DFT results

Formula	Method	Remark	Thermochemical threshold energy at 0 K [eV]
the gas-phase ion-pair formation e⁻ + TiMe → Ti⁺ + CH3⁻ + e⁻	B2GP-PLYP-D3(BJ)//ωB97X-D3(BJ)	not checked against measurements	8.86
OH⁻ formation from gaseous RuF3(OH) by electron-induced ion-pair dissociation, leaving RuF3⁺	PBE0-D3(BJ)//ωB97X-D3(BJ)	not checked against measurements; a ground state's spin is unsure	11.75